Calculations on the MgYPdAu(110) surface in F-43m (11.9 Å thick layer) with DFT (r2SCAN) yield a DOS within ~0.2 eV of E_F of 0.608 states/eV per atom.

Calculations on the Fe3Si(0001) surface in P63/mmc (6.1 Å thick layer) with DFT (r2SCAN) yield a DOS within ~0.2 eV of E_F of 0.643 states/eV per atom, a spin polarisation of the electronic states near the Fermi level of -55.19 % and a largest atomic spin magnetic moment of 2.815 μB.

Calculations on the (100) surface of SrCuGaN in P4/nmm (3.7 Å film) with rev-vdW-DF2 (remark: doubtful) yield a DOS within ~0.2 eV of E_F of 0.293 states/eV per atom.

With DFT (r2SCAN), we obtain for the VW4Si3(101) surface in I4/mcm (4.3 Å thick layer) a DOS within ~0.2 eV of E_F of 0.424 states/eV per atom.

With PBEsol+SOC, we obtain for the (0001) surface of Au2Cu3 in R-3m (14.3 Å film) a DOS within ~0.2 eV of E_F of 0.335 states/eV per atom.

With DFT (PBEsol), we obtain for the LaNiO3(11-20) surface in R-3c (5.4 Å thick layer) a DOS within ~0.2 eV of E_F of 0.348 states/eV per atom, a spin polarisation of the electronic states near the Fermi level of -20.97 % and a largest atomic spin magnetic moment of 0.700 μB.

With DFT (r2SCAN), we obtain for the UB12(001) surface in Fm-3m (3.7 Å thick layer) a DOS within ~0.2 eV of E_F of 0.586 states/eV per atom.

With DFT (PBEsol), we obtain for the Ba2CoN2(010) surface in C2/m (8.4 Å thick layer) a DOS within ~0.2 eV of E_F of 0.620 states/eV per atom, a spin polarisation of the electronic states near the Fermi level of -26.55 % and a largest atomic spin magnetic moment of 0.937 μB.